1. Mg₃Cu₄Ge₂ (P-62m, No. 189): r²SCAN real permittivity ε′ at 633 nm -11, imaginary permittivity ε″ at 633 nm 24
2. BaCa₂LaAu (P4/mmm, No. 123): r²SCAN interband ε_2 at 0.5 eV 48, interband ε_2 at 0.75 eV 31, interband ε_2 at 1 eV 28, interband ε_2 at 1.25 eV 22, interband ε_2 at 1.5 eV 17, interband ε_2 at 2 eV 11
3. LaSb₃O₉ (Cmcm, No. 63): r²SCAN compression modulus 150 GPa
4. Ba4PbF10 (I4/mmm): HSE calculated direct band gap 6.90 eV, calculated band gap including spin-orbit coupling 5.32 eV, calculated minimum direct band gap with spin-orbit coupling 6.18 eV
5. LaScNi₂ (Amm2, No. 38): r²SCAN plasma frequency ω_p 3.69 eV, root-mean-square Fermi velocity 3.84 ×10⁵ m/s, ρ_0 × λ 14.7 ×10⁻¹⁶ Ω m², lowest plasma frequency ω_p 2.71 eV, largest principal plasma frequency 4.21 eV, ρλ product along the best axis 11.6 ×10⁻¹⁶ Ω m²
6. Y₂AgC (P2₁/m, No. 11): r²SCAN net magnetic moment μ 0.18 Bohr magnetons per atom
7. CaLaAgFeO₆ (Pc, No. 7): r2SCAN+U m_e* at 5° from the ab-plane normal 1.1 mₑ, electron effective mass m_e* along the b direction 4.3 mₑ, electron effective mass in a direction tilted 5 degrees from the a axis 8.7 mₑ
8. Pt₅Al (Cmmm, No. 65): r²SCAN electric field gradient V_zz at Al 0.64 ×10²¹ V/m², aluminum electric field gradient (EFG) asymmetry parameter 0.51, magnitude of e²qQ/h at the Al site 2.28 MHz, highest Al NQR frequency 0.652 MHz